Within r²SCAN+rVV10, C7Br5N [Pc] is found to have an average electron effective mass of 1.61 m_e.